Calculated properties

Within AMSET without the carriers' screening of phonons (r²SCAN's bands fitted to HSE06's, with spin-orbit coupling), rhombohedral Ta₂Au₃Cu₃Te₈ [No. 160] (temperature: 600, bands: hse06, carriers: electrons, doping: 19) is found to have an n-type carrier mobility at 600 K computed with AMSET of 16 cm² V⁻¹ s⁻¹, an electron drift mobility along the second-best axis at T = 600 K from AMSET of 15 cm² V⁻¹ s⁻¹, a Fröhlich scattering fraction for electrons in the impurity-free crystal at 600 K of 80 %, an electron POP scattering rate at 600 K (undoped crystal) of 48.3 per ps, an AMSET carrier mobility at an n-type doping level of 10¹⁹ cm⁻³ and T = 600 K of 10 cm² V⁻¹ s⁻¹ and an electrical conductivity σ calculated with AMSET for 10¹⁹ cm⁻³ electron doping at 600 K of 16 S/cm.
Nb2SiTe4 [P21/c] (temperature: 600, bands: hse06, carriers: electrons, doping: 19) was studied in AMSET without the carriers' screening of phonons (r²SCAN's bands fitted to HSE06's, with spin-orbit coupling), where its n-type carrier mobility at 600 K computed with AMSET equals 251 cm² V⁻¹ s⁻¹, its electron drift mobility along the second-best axis at T = 600 K from AMSET equals 259 cm² V⁻¹ s⁻¹, its Fröhlich scattering fraction for electrons in the impurity-free crystal at 600 K equals 85 %, its electron POP scattering rate at 600 K (undoped crystal) equals 13.3 per ps, its AMSET carrier mobility at an n-type doping level of 10¹⁹ cm⁻³ and T = 600 K equals 139 cm² V⁻¹ s⁻¹ and its electrical conductivity σ calculated with AMSET for 10¹⁹ cm⁻³ electron doping at 600 K equals 243 S/cm.
Within AMSET without the carriers' screening of phonons (r²SCAN's bands fitted to HSE06's, with spin-orbit coupling), CuAuO2 [P21/c] (temperature: 600, bands: hse06, carriers: electrons, doping: 19) is found to have an n-type carrier mobility at 600 K computed with AMSET of 20 cm² V⁻¹ s⁻¹, an electron drift mobility along the second-best axis at T = 600 K from AMSET of 13 cm² V⁻¹ s⁻¹, a Fröhlich scattering fraction for electrons in the impurity-free crystal at 600 K of 86 %, an electron POP scattering rate at 600 K (undoped crystal) of 90.6 per ps, an AMSET carrier mobility at an n-type doping level of 10¹⁹ cm⁻³ and T = 600 K of 18 cm² V⁻¹ s⁻¹ and an electrical conductivity σ calculated with AMSET for 10¹⁹ cm⁻³ electron doping at 600 K of 28 S/cm.
Within AMSET without the carriers' screening of phonons (r²SCAN's bands fitted to HSE06's, with spin-orbit coupling), orthorhombic Cd₂BaSb₂ [No. 62] (temperature: 600, bands: hse06, carriers: electrons, doping: 19) is found to have an n-type carrier mobility at 600 K computed with AMSET of 82 cm² V⁻¹ s⁻¹, an electron drift mobility along the second-best axis at T = 600 K from AMSET of 95 cm² V⁻¹ s⁻¹, a Fröhlich scattering fraction for electrons in the impurity-free crystal at 600 K of 96 %, an electron POP scattering rate at 600 K (undoped crystal) of 76.3 per ps, an AMSET carrier mobility at an n-type doping level of 10¹⁹ cm⁻³ and T = 600 K of 72 cm² V⁻¹ s⁻¹ and an electrical conductivity σ calculated with AMSET for 10¹⁹ cm⁻³ electron doping at 600 K of 115 S/cm.
Within AMSET without the carriers' screening of phonons (r²SCAN's bands fitted to HSE06's, with spin-orbit coupling), orthorhombic ScAgBaTe₃ [No. 62] (temperature: 600, bands: hse06, carriers: electrons, doping: 19) is found to have an n-type carrier mobility at 600 K computed with AMSET of 10 cm² V⁻¹ s⁻¹, an electron drift mobility along the second-best axis at T = 600 K from AMSET of 7 cm² V⁻¹ s⁻¹, a Fröhlich scattering fraction for electrons in the impurity-free crystal at 600 K of 99 %, an electron POP scattering rate at 600 K (undoped crystal) of 248.4 per ps, an AMSET carrier mobility at an n-type doping level of 10¹⁹ cm⁻³ and T = 600 K of 10 cm² V⁻¹ s⁻¹ and an electrical conductivity σ calculated with AMSET for 10¹⁹ cm⁻³ electron doping at 600 K of 15 S/cm.
Within AMSET without the carriers' screening of phonons (r²SCAN's bands fitted to HSE06's, with spin-orbit coupling), Ba2AuP [I41/amd] is found to have an n-type carrier mobility at 600 K computed with AMSET of 5 cm² V⁻¹ s⁻¹, an AMSET power factor at 600 K and optimal electron doping of 13.9 μW/(cm K²), an AMSET thermopower at n = 10¹⁹ cm⁻³ and T = 600 K of -516 uV/K, a ZT at optimal n-type doping (T = 600 K, assumed κ_L) of 0.57, an electron drift mobility along the second-best axis at T = 600 K from AMSET of 6 cm² V⁻¹ s⁻¹ and an electron POP scattering rate at 600 K (undoped crystal) of 252.3 per ps.
Within AMSET without the carriers' screening of phonons (r²SCAN's bands fitted to HSE06's, with spin-orbit coupling), orthorhombic BiAuK₂ [No. 63] (temperature: 600, bands: hse06, carriers: electrons, doping: 19) is found to have an n-type carrier mobility at 600 K computed with AMSET of 20 cm² V⁻¹ s⁻¹, an electron drift mobility along the second-best axis at T = 600 K from AMSET of 8 cm² V⁻¹ s⁻¹, a Fröhlich scattering fraction for electrons in the impurity-free crystal at 600 K of 98 %, an electron POP scattering rate at 600 K (undoped crystal) of 206.4 per ps, an AMSET carrier mobility at an n-type doping level of 10¹⁹ cm⁻³ and T = 600 K of 19 cm² V⁻¹ s⁻¹ and an electrical conductivity σ calculated with AMSET for 10¹⁹ cm⁻³ electron doping at 600 K of 30 S/cm.
Within AMSET without the carriers' screening of phonons (r²SCAN's bands fitted to HSE06's, with spin-orbit coupling), tetragonal TaAuCu₂Te₄ [No. 111] (temperature: 600, bands: hse06, carriers: electrons, doping: 19) is found to have an n-type carrier mobility at 600 K computed with AMSET of 37 cm² V⁻¹ s⁻¹, an electron drift mobility along the second-best axis at T = 600 K from AMSET of 43 cm² V⁻¹ s⁻¹, a Fröhlich scattering fraction for electrons in the impurity-free crystal at 600 K of 83 %, an electron POP scattering rate at 600 K (undoped crystal) of 32.8 per ps, an AMSET carrier mobility at an n-type doping level of 10¹⁹ cm⁻³ and T = 600 K of 25 cm² V⁻¹ s⁻¹ and an electrical conductivity σ calculated with AMSET for 10¹⁹ cm⁻³ electron doping at 600 K of 41 S/cm.
Within AMSET without the carriers' screening of phonons (r²SCAN's bands fitted to HSE06's, with spin-orbit coupling), tetragonal TaAu₂CuTe₄ [No. 112] is found to have an n-type carrier mobility at 600 K computed with AMSET of 18 cm² V⁻¹ s⁻¹, an AMSET power factor at 600 K and optimal electron doping of 11.0 μW/(cm K²), an AMSET thermopower at n = 10¹⁹ cm⁻³ and T = 600 K of -441 uV/K, a ZT at optimal n-type doping (T = 600 K, assumed κ_L) of 0.49, an electron drift mobility along the second-best axis at T = 600 K from AMSET of 21 cm² V⁻¹ s⁻¹ and an electron POP scattering rate at 600 K (undoped crystal) of 51.1 per ps.
Within AMSET without the carriers' screening of phonons (r²SCAN's bands fitted to HSE06's, with spin-orbit coupling), orthorhombic PdBr₂ [No. 58] (temperature: 600, bands: hse06, carriers: electrons, doping: 19) is found to have an n-type carrier mobility at 600 K computed with AMSET of 21 cm² V⁻¹ s⁻¹, an electron drift mobility along the second-best axis at T = 600 K from AMSET of 16 cm² V⁻¹ s⁻¹, a Fröhlich scattering fraction for electrons in the impurity-free crystal at 600 K of 89 %, an electron POP scattering rate at 600 K (undoped crystal) of 99.2 per ps, an AMSET carrier mobility at an n-type doping level of 10¹⁹ cm⁻³ and T = 600 K of 14 cm² V⁻¹ s⁻¹ and an electrical conductivity σ calculated with AMSET for 10¹⁹ cm⁻³ electron doping at 600 K of 23 S/cm.
kesterite ZnAg₂GeS₄ [No. 82] was studied in AMSET without the carriers' screening of phonons (r²SCAN's bands fitted to HSE06's, with spin-orbit coupling), where its n-type carrier mobility at 600 K computed with AMSET equals 92 cm² V⁻¹ s⁻¹, its AMSET power factor at 600 K and optimal electron doping equals 4.4 μW/(cm K²), its AMSET thermopower at n = 10¹⁹ cm⁻³ and T = 600 K equals -194 uV/K, its ZT at optimal n-type doping (T = 600 K, assumed κ_L) equals 0.22, its electron drift mobility along the second-best axis at T = 600 K from AMSET equals 88 cm² V⁻¹ s⁻¹ and its electron POP scattering rate at 600 K (undoped crystal) equals 76.9 per ps.
tetragonal CdAsP [No. 92] (temperature: 600, bands: hse06, carriers: electrons, doping: 19) was studied in AMSET without the carriers' screening of phonons (r²SCAN's bands fitted to HSE06's, with spin-orbit coupling), where its n-type carrier mobility at 600 K computed with AMSET equals 37 cm² V⁻¹ s⁻¹, its electron drift mobility along the second-best axis at T = 600 K from AMSET equals 45 cm² V⁻¹ s⁻¹, its Fröhlich scattering fraction for electrons in the impurity-free crystal at 600 K equals 93 %, its electron POP scattering rate at 600 K (undoped crystal) equals 62.4 per ps, its AMSET carrier mobility at an n-type doping level of 10¹⁹ cm⁻³ and T = 600 K equals 27 cm² V⁻¹ s⁻¹ and its electrical conductivity σ calculated with AMSET for 10¹⁹ cm⁻³ electron doping at 600 K equals 44 S/cm.
Within AMSET without the carriers' screening of phonons (r²SCAN's bands fitted to HSE06's, with spin-orbit coupling), Th3P4-type Th₃Sb₄ (temperature: 600, bands: hse06, carriers: electrons, doping: 19) is found to have an n-type carrier mobility at 600 K computed with AMSET of 174 cm² V⁻¹ s⁻¹, an electron drift mobility along the second-best axis at T = 600 K from AMSET of 174 cm² V⁻¹ s⁻¹, a Fröhlich scattering fraction for electrons in the impurity-free crystal at 600 K of 96 %, an electron POP scattering rate at 600 K (undoped crystal) of 27.9 per ps, an AMSET carrier mobility at an n-type doping level of 10¹⁹ cm⁻³ and T = 600 K of 165 cm² V⁻¹ s⁻¹ and an electrical conductivity σ calculated with AMSET for 10¹⁹ cm⁻³ electron doping at 600 K of 775 S/cm.
Within AMSET without the carriers' screening of phonons (r²SCAN's bands fitted to HSE06's, with spin-orbit coupling), monoclinic In₆S₇ [No. 11] is found to have an n-type carrier mobility at 600 K computed with AMSET of 13 cm² V⁻¹ s⁻¹, an AMSET power factor at 600 K and optimal electron doping of 6.3 μW/(cm K²), an AMSET thermopower at n = 10¹⁹ cm⁻³ and T = 600 K of -333 uV/K, a ZT at optimal n-type doping (T = 600 K, assumed κ_L) of 0.27, an electron drift mobility along the second-best axis at T = 600 K from AMSET of 11 cm² V⁻¹ s⁻¹ and an electron POP scattering rate at 600 K (undoped crystal) of 278.2 per ps.
monoclinic Au₂SbAsTe₂ [No. 4] was studied in AMSET without the carriers' screening of phonons (r²SCAN's bands fitted to HSE06's, with spin-orbit coupling), where its n-type carrier mobility at 600 K computed with AMSET equals 560 cm² V⁻¹ s⁻¹, its AMSET thermopower at n = 10¹⁹ cm⁻³ and T = 600 K equals -323 uV/K, its electron drift mobility along the second-best axis at T = 600 K from AMSET equals 597 cm² V⁻¹ s⁻¹, its electron POP scattering rate at 600 K (undoped crystal) equals 8.4 per ps, its Fröhlich scattering fraction for electrons in the impurity-free crystal at 600 K equals 79 % and its electrical conductivity σ calculated with AMSET for 10¹⁹ cm⁻³ electron doping at 600 K equals 514 S/cm.
Within AMSET without the carriers' screening of phonons (r²SCAN's bands fitted to HSE06's, with spin-orbit coupling), alpha-SnSe (temperature: 600, bands: hse06, carriers: electrons, doping: 19) is found to have an n-type carrier mobility at 600 K computed with AMSET of 191 cm² V⁻¹ s⁻¹, an electron drift mobility along the second-best axis at T = 600 K from AMSET of 187 cm² V⁻¹ s⁻¹, a Fröhlich scattering fraction for electrons in the impurity-free crystal at 600 K of 98 %, an electron POP scattering rate at 600 K (undoped crystal) of 54.0 per ps, an AMSET carrier mobility at an n-type doping level of 10¹⁹ cm⁻³ and T = 600 K of 167 cm² V⁻¹ s⁻¹ and an electrical conductivity σ calculated with AMSET for 10¹⁹ cm⁻³ electron doping at 600 K of 267 S/cm.